Computed values

At the rSCAN level, Ga substituting for B in AlB2-type ScB2 (P6/mmm) (1 in 16) shows a density of states within about 0.4 eV of the Fermi level of 0.291 states/eV per atom. According to r2SCAN, a neutral Ga-on-Se antisite defect in TlSe-type InGaSe₂ (32-atom cell) has a density of states within about 0.4 eV of the Fermi level of 0.110 states/eV per atom. According to PBEsol, substitutional K on the Sr site in BaSrPtZn (R3m, no. 160) (1 in 7) has a density of states within about 0.4 eV of the Fermi level of 0.689 states/eV per atom. According to mBEEF, Y₆Au₄AlGa (I4/mmm, no. 139) has a density of states within about 0.4 eV of the Fermi level of 0.515 states/eV per atom and an energy of mixing from Y3Au2Al and Y3Au2Ga in the P4/mmm structure of 4.399 meV/atom. According to PBEsol, D03 Fe₃Ga has a density of states within about 0.4 eV of the Fermi level of 0.995 states/eV per atom, a spin polarisation near the Fermi level of -24.27 % and a largest spin moment on one atom of 2.410 μB. Experimentally, it has an ordered moment of 1.5 μB (for Fe, 298 K, site A). According to HSE06, a neutral He interstitial in Sc5Cu2 (C2/c) (28-atom cell) has a density of states within about 0.4 eV of the Fermi level of 0.589 states/eV per atom. According to PBEsol, substitutional Si on the Sb site in Hf₅CuSb₃ (P6₃/mcm, no. 193) (1 in 12) has a density of states within about 0.4 eV of the Fermi level of 0.560 states/eV per atom. According to HSE06, substitutional Cr on the Fe site in MnFe (P6̄m2, no. 187) (1 in 18) has a density of states within about 0.4 eV of the Fermi level of 0.789 states/eV per atom. At the r2SCAN+SOC level, substitutional Cu on the Ag site (next to 2 Ag and 10 Au) in Au₁₃Ag₃ (Amm2, no. 38) (1 in 6) (remark: doubtful) shows a density of states within about 0.4 eV of the Fermi level of 0.270 states/eV per atom. At the vdW-DF3-opt1 level, VIrCo (P6₃/mmc, no. 194) shows a density of states within about 0.4 eV of the Fermi level of 0.765 states/eV per atom. According to MS1, Fe2Bi5O12 (P-1) (remark: not the ground state) has a density of states within about 0.4 eV of the Fermi level of 0.333 states/eV per atom, a spin polarisation near the Fermi level of -0.79 % and a largest spin moment on one atom of 1.701 μB. At the BEEF-vdW level, substitutional Sc on the Y site in Y₂ZrN₃ (I4/mmm, no. 139) (1 in 10) shows a density of states within about 0.4 eV of the Fermi level of 0.194 states/eV per atom. According to HSE06+D3(BJ), substitutional Br on the Se site in W₃VS₇Se (P3m1, no. 156) (1 in 4) has a density of states within about 0.4 eV of the Fermi level of 0.102 states/eV per atom, a spin polarisation near the Fermi level of 26.29 %, a net spin moment of the cell of 4.909 μB and a largest spin moment on one atom of 1.251 μB. According to HSE06, a neutral Ag-on-Sc antisite defect (14-fold site) in Sc₄Ag₂ZnAl (R3̄m, no. 166) (32-atom cell) has a density of states within about 0.4 eV of the Fermi level of 0.504 states/eV per atom. At the r2SCAN+rVV10 level, a neutral Mo-on-Se antisite defect (next to 2 Mo and 1 Nb) in NbMoS₂Se₂ (P1̄, no. 2) (24-atom cell) shows a density of states within about 0.4 eV of the Fermi level of 0.380 states/eV per atom. According to vdW-DF2, substitutional Ag on the Cu site in Ba₂IrCuO₆ (Fm3̄m, no. 225) (1 in 4) has a density of states within about 0.4 eV of the Fermi level of 0.688 states/eV per atom, a spin polarisation near the Fermi level of 8.63 %, a net spin moment of the cell of 10.45 μB and a largest spin moment on one atom of 1.300 μB.